Simulation summary

r2SCAN meta-GGA run on amorphous InGaZnO4 of low density (5.24 g/cm³), O atom (bonded to 1 Ga and 2 Zn; 2.67 Å from the defect) at an O vacancy (charge 0; the missing O was bonded to 1 In and 3 Zn; nearest metals Zn at 1.8 Å, In at 1.9 Å, Zn at 2.3 Å and Zn at 2.7 Å) (remark: not checked against measurements; a learned potential made the glass; with the core hole its sign may differ) finished: initial-state contribution to the O 1s binding energy shift from the average over O atoms in the defect-free film = 0.26 eV, defect-induced initial-state shift in the O 1s binding energy of the same atom = 0.42 eV